Calculated properties

[r2SCAN on HSE06 geometries] hexagonal lanthanum oxide, F at the O position next to Si at the La position, charge +1, spin 1/2, on the O site with 6 La at a mean 2.73 Å, about C1 symmetry, nucleus: La with 7 O at 2.34 to 2.79 Å, 3.85 Å from the atom with the most spin (remark: hardly checked against measurements for such a metal; this charge is never the stable one; the cell is far too small for this state; the orbital term is left out, and may be large; the isotropic part lacks core polarization): isotropic part of the ¹³⁹La hyperfine tensor = 22.1 MHz, b(¹³⁹La) (A∥ = a_iso + 2b) = -0.39 MHz